We ran HSE06 on r2SCAN geometries on an In atom (bonded to 6 O at 2.07 to 2.38 Å) in amorphous InGaZnO4 (cooled at 3 K/ps) (defect-free, quenched sample 3) (remark: such values missed their lab check, which had only other elements; a learned potential made the glass) and found that its nuclear quadrupole interaction constant C_Q(¹¹⁵In) is -102 MHz.
We ran LAK on r2SCAN geometries on an In atom (bonded to 6 O; to 5 O without the defect; 3.22 Å from the defect) at an O vacancy holding one H (charge +1; as H on metal; the missing O was bonded to 1 In and 2 Ga; nearest metals Ga at 1.7 Å, In at 2.2 Å, Ga at 2.8 Å, In at 3.4 Å and Ga at 3.6 Å) in amorphous indium-gallium oxide (1:1 In:Ga) (remark: such values missed their lab check, which had only other elements; a learned potential made the glass; includes a lasting rearrangement of the glass) and found that its nuclear quadrupole interaction constant C_Q(¹¹⁵In) is 249 MHz.
When an In atom (bonded to 5 O; 3.86 Å from the defect) at an O vacancy holding one H (charge -1; as H on metal; the missing O was bonded to 1 In, 1 Ga and 1 Zn; nearest metals In at 2.0 Å, Zn at 2.1 Å, Ga at 2.6 Å, Ga at 3.2 Å and Zn at 3.5 Å) in non-crystalline In–Ga–Zn oxide with [In]:[Ga]:[Zn] = 1:2:1 is calculated with HSE06 on r2SCAN geometries (remark: such values missed their lab check, which had only other elements; a learned potential made the glass; metals trap two of the electrons, and in HSE06 such forms are almost never as stable as charge +1; includes a lasting rearrangement of the glass; the sign means little, as η is near 1), the nuclear quadrupole interaction constant C_Q(¹¹⁵In) is 250 MHz.
We ran HSE06 on r2SCAN geometries on an In atom (with a share of the trapped electrons; neighbours O at 2.13, 2.23, 2.25 and 2.27 Å; nearest metal Zn at 2.78 Å; 1.54 Å from the defect) at an O vacancy holding one H (charge -1; as H on metal; the missing O was bonded to 2 In and 2 Ga; nearest metals In at 1.5 Å, Zn at 1.7 Å, In at 2.3 Å, Ga at 2.8 Å and Ga at 3.7 Å) in non-crystalline In–Ga–Zn oxide with [In]:[Ga]:[Zn] = 4:2:3 (remark: such values missed their lab check, which had only other elements; a learned potential made the glass; metals trap two of the electrons, and in HSE06 such forms are almost never as stable as charge +1) and found that its nuclear quadrupole interaction constant C_Q(¹¹⁵In) is 257 MHz and its EFG asymmetry parameter η is 0.13.
We ran HSE06 on r2SCAN geometries on an In atom (bonded to 6 O at 2.15 to 2.25 Å) in amorphous indium-zinc oxide (5:1 In:Zn) (defect-free, quenched sample 1) (remark: such values missed their lab check, which had only other elements; a learned potential made the glass; the sign means little, as η is near 1) and found that its nuclear quadrupole interaction constant C_Q(¹¹⁵In) is 94 MHz.
We ran LAK on r2SCAN geometries on an In atom (bonded to 6 O; 2.46 Å from the defect) at interstitial H (charge +1; as a hydroxyl; nearest metals Ga at 2.3 Å, Zn at 2.5 Å, In at 2.5 Å, Ga at 2.6 Å and Zn at 2.9 Å) in amorphous In-Ga-Zn oxide (In:Ga:Zn = 2:1:2) (remark: such values missed their lab check, which had only other elements; a learned potential made the glass) and found that its nuclear quadrupole interaction constant C_Q(¹¹⁵In) is -151 MHz.
When an In atom (bonded to 4 O at 1.98 to 2.22 Å) in amorphous In-Ga-Zn oxide (In:Ga:Zn = 5:1:6) (defect-free, quenched sample 3) is calculated with r2SCAN (remark: such values missed their lab check, which had only other elements; a learned potential made the glass), the nuclear quadrupole interaction constant C_Q(¹¹⁵In) is -461 MHz and the EFG asymmetry parameter η is 0.37.
We ran LAK on r2SCAN geometries on an In atom (bonded to 6 O at 2.09 to 2.44 Å) in non-crystalline In–Ga–Zn oxide with [In]:[Ga]:[Zn] = 4:1:1 (defect-free, quenched sample 2) (remark: such values missed their lab check, which had only other elements; a learned potential made the glass) and found that its nuclear quadrupole interaction constant C_Q(¹¹⁵In) is 212 MHz.
When an In atom (bonded to 6 O; 3.03 Å from the defect) at interstitial H (charge +1; as a hydroxyl; nearest metals Zn at 2.2 Å, Ga at 2.5 Å, Ga at 2.8 Å, Zn at 2.8 Å and In at 3.0 Å) in amorphous In-Ga-Zn oxide (In:Ga:Zn = 3:1:2) is calculated with r2SCAN (remark: such values missed their lab check, which had only other elements; a learned potential made the glass), the nuclear quadrupole interaction constant C_Q(¹¹⁵In) is -287 MHz and the EFG asymmetry parameter η is 0.87.
When an In atom (bonded to 4 O; to 5 O without the defect; 2.15 Å from the defect) at an O vacancy (charge +2; the missing O was bonded to 4 In; nearest metals In at 2.1 Å, In at 2.2 Å, In at 2.4 Å, In at 2.8 Å and Zn at 3.0 Å) in amorphous In-Zn oxide (In:Zn = 1:2) is calculated with HSE06 on r2SCAN geometries (remark: such values missed their lab check, which had only other elements; a learned potential made the glass; includes a lasting rearrangement of the glass), the nuclear quadrupole interaction constant C_Q(¹¹⁵In) is 233 MHz.
When an In atom (bonded to 5 O at 2.05 to 2.25 Å) in non-crystalline In–Ga–Zn oxide with [In]:[Ga]:[Zn] = 2:2:1 (defect-free, quenched sample 1) is calculated with LAK on r2SCAN geometries (remark: such values missed their lab check, which had only other elements; a learned potential made the glass), the nuclear quadrupole interaction constant C_Q(¹¹⁵In) is -218 MHz.
When an In atom (bonded to 5 O; 3.29 Å from the defect) at interstitial H (charge -1; as a hydroxyl; nearest metals In at 2.6 Å, Zn at 2.6 Å, In at 2.6 Å, In at 2.6 Å and Zn at 2.7 Å) in non-crystalline In–Ga–Zn oxide with [In]:[Ga]:[Zn] = 2:1:1 is calculated with HSE06 on r2SCAN geometries (remark: such values missed their lab check, which had only other elements; a learned potential made the glass; it may ionize in a larger cell; metals trap two of the electrons, and in HSE06 such forms are almost never as stable as charge +1; the sign means little, as η is near 1), the nuclear quadrupole interaction constant C_Q(¹¹⁵In) is -209 MHz.
When an In atom (bonded to 5 O at 2.05 to 2.32 Å) in In2O3 in the amorphous phase (defect-free, quenched sample 2) is calculated with HSE06 on r2SCAN geometries (remark: such values missed their lab check, which had only other elements; a learned potential made the glass; the sign means little, as η is near 1), the nuclear quadrupole interaction constant C_Q(¹¹⁵In) is 328 MHz.
We ran r2SCAN on an In atom (bonded to 6 O at 2.15 to 2.28 Å) in amorphous indium-zinc oxide (2:1 In:Zn) (defect-free, quenched sample 2) (remark: such values missed their lab check, which had only other elements; a learned potential made the glass) and found that its nuclear quadrupole interaction constant C_Q(¹¹⁵In) is 93 MHz and its EFG asymmetry parameter η is 0.71.
When an In atom (bonded to 6 O at 2.03 to 2.38 Å) in amorphous indium-gallium oxide (3:1 In:Ga) (defect-free, quenched sample 3) is calculated with HSE06 on r2SCAN geometries (remark: such values missed their lab check, which had only other elements; a learned potential made the glass), the nuclear quadrupole interaction constant C_Q(¹¹⁵In) is -209 MHz.
When an In atom (bonded to 6 O; to 7 O without the defect; 2.39 Å from the defect) at an O vacancy (charge +2; the missing O was bonded to 3 In and 1 Ga; nearest metals In at 2.1 Å, Ga at 2.1 Å, In at 2.4 Å, In at 2.7 Å and Ga at 3.1 Å) in amorphous In-Ga oxide (In:Ga = 2:1) is calculated with HSE06 on r2SCAN geometries (remark: such values missed their lab check, which had only other elements; a learned potential made the glass), the nuclear quadrupole interaction constant C_Q(¹¹⁵In) is -216 MHz.
We ran HSE06 on r2SCAN geometries on an In atom (bonded to 5 O; 3.77 Å from the defect) at interstitial H (charge -1; as H on metal; nearest metals Zn at 1.7 Å, Ga at 1.7 Å, Zn at 2.8 Å, Zn at 2.9 Å and Ga at 3.1 Å) in non-crystalline In–Ga–Zn oxide with [In]:[Ga]:[Zn] = 5:1:3 (remark: such values missed their lab check, which had only other elements; a learned potential made the glass; usually not the lowest form at this charge; includes a lasting rearrangement of the glass) and found that its nuclear quadrupole interaction constant C_Q(¹¹⁵In) is -429 MHz.
We ran HSE06 on r2SCAN geometries on an In atom (bonded to 7 O; to 6 O without the defect; 3.84 Å from the defect) at an O vacancy holding one H (charge +1; as H on metal; the missing O was bonded to 3 In; nearest metals In at 2.1 Å, In at 2.2 Å, In at 2.3 Å, In at 3.5 Å and In at 3.8 Å) in non-crystalline In–Ga–Zn oxide with [In]:[Ga]:[Zn] = 10:1:1 (remark: such values missed their lab check, which had only other elements; a learned potential made the glass; the sign means little, as η is near 1) and found that its nuclear quadrupole interaction constant C_Q(¹¹⁵In) is 141 MHz.
We ran LAK on r2SCAN geometries on an In atom (bonded to 6 O; 3.59 Å from the defect) at an O vacancy holding two H (charge +2; as one H on metal and a hydroxyl; the missing O was bonded to 1 In and 3 Zn; nearest metals Zn at 2.0 Å, Zn at 2.3 Å, Zn at 2.4 Å, In at 2.4 Å and Zn at 3.2 Å) in amorphous indium-zinc oxide (1:3 In:Zn) (remark: such values missed their lab check, which had only other elements; a learned potential made the glass; the sign means little, as η is near 1) and found that its nuclear quadrupole interaction constant C_Q(¹¹⁵In) is -106 MHz.